First-principles data

1. a-InGaZnO (In:Ga:Zn = 1:3:6), O atom (bonded to 2 Ga and 1 Zn; 2.98 Å from the defect) at an O vacancy holding one H (charge -1; as H on metal; the missing O was bonded to 1 Ga and 3 Zn; nearest metals Zn at 1.5 Å, Ga at 1.7 Å, Zn at 2.0 Å, Zn at 2.3 Å and Ga at 3.5 Å): DFT (r2SCAN) (remark: not checked against measurements; a learned potential made the glass; metals trap two of the electrons, and in HSE06 such forms are almost never as stable as charge +1; without the cell's charged background, about 0.2 eV higher per unit of positive charge; with the core hole its sign may differ) initial-state ΔBE(O 1s) vs. the O mean in the defect-free film -0.23 eV, O 1s binding energy shift in the initial-state approximation, relative to the same atom without the defect -0.06 eV